crystal, system, method, remark, result
hydroxylated wurtzite ZnO(0001) (5.6 bridging OH/nm²), "surface Zn atom (bonded to 4 O; 1.3 Å below the adsorbate-free surface's top heavy atom) beside intact adsorbed H2S, surface coverage 0.92 nm⁻²", PBEsol ΔSCF on r²SCAN+rVV10 geometries, "its lab check passed, but had no case like this; the slab has an unscreened polarization field; the slab's own field lowers the top's lines by roughly 0.2 eV against the substrate's; at best metastable, as a reacted form is lower; a bond of the surface opens", Zn 2p3/2 chemical shift referenced to the substrate's own Zn 2p3/2 line 0.56 eV
bare Ge(100) in the p(2×2) buckled-dimer reconstruction, "Zn atom (bonded to 2 Ge of the surface) of the adsorbed product of the step ZnEt* → Zn* + Et* (earlier: ZnEt2 dissociates at its bond to Et), surface coverage 0.78 nm⁻²", PBEsol ΔSCF on r²SCAN+rVV10 geometries, not checked against measurements; the product may have lower forms, Zn 2p3/2 CLS relative to Zn with 2 C neighbors in gaseous Zn(C2H5)2 -1.58 eV